Simulation summary

| Formula | Functional | Remark | Transition-state energy relative to the separately adsorbed reactants [eV] |
|---|---|---|---|
| CH$_2$C(C)CH$_2$ + O → CH$_2$C(C)CH + OH reaction with all species adsorbed on Ru(10$\bar{1}$5) | r²SCAN+rVV10//rev-vdW-DF2 | the same calculation in rev-vdW-DF2 missed its lab check | 2.08 |